Simulation summary

bare α-Al2O3(0001), surface Al atom (bonded to 3 O, and to Cl of the adsorbate; 0.5 Å above the adsorbate-free surface's top heavy atom) beside reacted WOCl4 (split into Cl2OW (on Al and O) and 2 × Cl (on Al)), coverage 0.73 per nm² by HSE06 ΔSCF on r2SCAN+rVV10 geometries (remark: its lab check passed, but had no case like this; other products may be lower) -> core-level Al 2p3/2 binding-energy shift (relative to the substrate's own line) -0.62 eV
AlN(0001), with NH2 on three in four of the top Al atoms and NH3 on the rest, surface Al atom (bonded to 3 N, and to O of the adsorbate; 1.9 Å below the adsorbate-free surface's top heavy atom) beside reacted CO2 (turned into CH2NO2 (with NH2 from the slab, on Al)), coverage 1.00 per nm² by HSE06 ΔSCF on r2SCAN+rVV10 geometries (remark: its lab check passed, but had no case like this; the slab has an unscreened polarization field; the slab's own field lowers the top's lines by roughly 0.55 eV against the substrate's; other products may be lower) -> core-level Al 2p3/2 binding-energy shift (relative to the substrate's own line) 0.21 eV